DFT results

At the LDA level, YAlScGaN4 in No. 8 (remark: doubtful: it includes the strain energy of another functional's geometry) shows a ΔE_mix vs. Cm Y2ScGaN4 and Cm Al2ScGaN4 of 78.89 meV per atom.